DFT results

TM predicts that Li2Hg2PSb in R3m has a formation energy of -0.22 eV/atom.